DFT results

[r²SCAN+U] Mn₂TiF₈ (C2/m): K0 = 68 GPa
[r2SCAN] Hf₂Ru₃In (P4/mmm): K0 = 199 GPa
[r2SCAN] Sr₄Ag₃Ge (Pmm2): K0 = 32 GPa
[r2SCAN] MnRhPt₂ (P4/mmm): K0 = 224 GPa